According to DFT-LDA, Ta2WMoSe8 (P1) has a DOS within ~0.4 eV of E_F of 0.522 states/eV per atom.
According to SevenNet-l3i5 (machine-learned potential), In_Si in orthorhombic Zr3SiN (Cmcm, #63) (1/6 substitution) has a substitution energy of 1.76 eV.
At the HISS level, orthorhombic YMoO3 (Pnma, #62) (remark: not the ground state) shows a largest local spin magnetic moment μ_spin of 1.977 μB.
At the BEEF-vdW level, Va_Pt× in tetragonal VPtGa (I4mm, #107) (relative to the pure elements, supercell of 27 atoms) (remark: doubtful: it includes the strain energy of another functional's geometry) shows a formation energy E_f of 1.71 eV.